First-principles data

uncovered (110) face of tantalum, surface Ta atom (bonded to 2 H and 10 Ta, and to Si of the adsorbate; 0.1 Å above the adsorbate-free surface's top heavy atom) beside reacted SiH4 (split into SiH (on Ta) and 3 × H (on Ta)), adsorbate coverage of 0.81 per nm² / r2SCAN+rVV10 (remark: other products may be lower) / bond length Ta-H: 2.06 Å / shortest bond length Ta-Ta: 2.85 Å / longest bond length Ta-Ta: 3.40 Å / bond length Ta-Si (to the adsorbate): 3.06 Å
TaN(100) (cubic, clean, distorted), surface Ta atom (bonded to H and 5 N; 0.6 Å below the adsorbate-free surface's top heavy atom; one of 3 alike) beside intact adsorbed SiH3(NiPr2), adsorbate coverage of 0.65 per nm² / r2SCAN+rVV10 (remark: the thin slab distorts; the surface is metastable, as it has a lower form; at best metastable, as a reacted form is lower) / bond length Ta-H: 2.00 Å / shortest bond length Ta-N: 2.17 Å / longest bond length Ta-N: 2.36 Å